Calculations on a surface Cu atom (bonded to 9 Cu, and to Mo of the adsorbate; 0.1 Å below the adsorbate-free surface's top heavy atom) beside the adsorbed product of the step MoOCl4 → MoOCl3* + Cl* on bare Cu(111) (coverage 1.14 per nm²) with RPBE ΔSCF on r²SCAN+rVV10 geometries (remark: its lab check passed, but had no case like this; may be in another magnetic state; the product may have lower forms) yield a Cu 2p3/2 core-electron binding energy (CEBE) from E$_F$ on a scale anchored to one measured line of 932.97 eV and a XPS chemical shift of Cu 2p3/2 from the substrate component of 0.16 eV.